DFT results

At the PBE0 level, N on O's site next to Sr on Hf's site in monoclinic HfO2 (P21/c) (remark: the host may rearrange around N_O(+3); the host may rearrange around Sr_Hf(0)) shows an E_bind (N_O[+3] + Sr_Hf[0] ⇌ (N_O-Sr_Hf)[+3], energy cost of separating the pair) of 2.84 eV.